Computed values

Crystal & Case & Theory & Remark & Result \\
\hline
the aqueous cleavage of the Si-O bond of SiF3-OSiH3 (a cluster model of SiO2) by water (helped by NH3) & 3 further explicit waters, etchant at 1 mol/L, associative path & LC-ωPBE-D3(BJ)/SMD//B3LYP-D4 & this method missed its lab check & ΔG(separated reactants → reactant complex) at 25 °C 32.4 kJ mol⁻¹; Gibbs free energy of the first intermediate (adduct) relative to the separated reactants at 25 °C 5.6 kJ mol⁻¹; G(INT2, adduct) − G(separated reactants) at 25 °C -40.1 kJ mol⁻¹; Gibbs energy of the third activated complex (Si-O bond forming) minus the summed Gibbs energies of the individual reactants at 25 °C -8.5 kJ mol⁻¹; Gibbs free energy of the third intermediate (adduct) relative to the separated reactants at 25 °C -16.3 kJ mol⁻¹; Gibbs free energy change at 25 °C from the separated reactants to transition state 4 (in which 3 H transfers occur) 13.1 kJ mol⁻¹ \\
aqueous-phase scission of the Si-O linkage by OH⁻ in the Si(CH$_3$)$_2$(OH)-OSiH$_3$ cluster representing an organosilicate low-κ dielectric & 3 additional explicit H₂O, etchant at 1 mol L⁻¹, associative reaction path & PBE0-D3(BJ)/SMD//B3LYP-D4 & this method missed its lab check & ΔG(separated reactants → reactant complex) at 25 °C -5.0 kJ mol⁻¹; Gibbs free energy of the first transition state (Si-O bond formation) relative to the separated reactants at 25 °C 64.5 kJ mol⁻¹; G$_{rel}$ of the intermediate (adduct, 25 °C, separated reactants as reference) 55.8 kJ mol⁻¹; Gibbs energy of the Si–O cleavage transition state (TS2) at 25 °C measured from the reactants at infinite separation 61.7 kJ mol⁻¹; relative Gibbs energy of the post-reaction complex (25 °C, separated reactants as zero) -5.4 kJ mol⁻¹ \\
oxidative attack of H$_2$O$_2$ on the Si–Sn bond of the SiF$_3$–SnH$_3$ cluster model of SiGeSn in water & multistep oxidation in 1 M etchant with 3 extra explicit solvent waters & r2SCAN-D4/SMD//B3LYP-D4 & this method missed its lab check & ΔG(separated reactants → reactant complex) at 25 °C 24.1 kJ mol⁻¹; ΔG at 25 °C from the separated reactants to the first transition state (Si–O bond formation with hydrogen transfer) 23.0 kJ mol⁻¹; G$_{rel}$ of the intermediate (adduct, 25 °C, separated reactants as reference) 11.7 kJ mol⁻¹; G(TS2) − G(separated reactants) at 25 °C (TS2: Sn–O formation, Si–Sn and O–O cleavage, H transfer) 57.3 kJ mol⁻¹; relative Gibbs energy of the post-reaction complex (25 °C, separated reactants as zero) -464.0 kJ mol⁻¹ \\
H3PO4-assisted hydrolysis of the Si–N bond in the silicon nitride cluster model Si(NH2)3-NHSi(OH)3 in aqueous solution & 3 extra explicit H2O, [etchant] = 1 M, associative pathway & PBE0-D3(BJ)/SMD//B3LYP-D4 & this method missed its lab check & ΔG(separated reactants → reactant complex) at 25 °C -32.4 kJ mol⁻¹; Gibbs free energy of the first transition state (Si-O bond formation) relative to the separated reactants at 25 °C 3.1 kJ mol⁻¹; Gibbs free energy of the first intermediate (adduct) relative to the separated reactants at 25 °C -39.7 kJ mol⁻¹; G(INT2, adduct) − G(separated reactants) at 25 °C -79.0 kJ mol⁻¹; ΔG‡ of TS3 (step with 2 H transfers) with respect to the separated reactants at 25 °C -41.3 kJ mol⁻¹; Gibbs free energy of the third intermediate (adduct) relative to the separated reactants at 25 °C -61.5 kJ mol⁻¹ \\